Au3HfS4 (space group P-43m, #215); HSE (remark: without LO-TO splitting); ω_max(Γ) 357 cm⁻¹